PBEsol predicts that S replacing N in pyrite-type palladium pernitride in Pa-3 (on 1 of 32 sublattice sites) has a calculated gap between filled and empty levels of 0.000 eV. DD-RSH-CAM gives S replacing Cl in rhombohedral yttrium oxychloride (on 1 of 8 sublattice sites) a calculated gap between filled and empty levels of 3.252 eV and a net spin moment of the cell of 1 μB.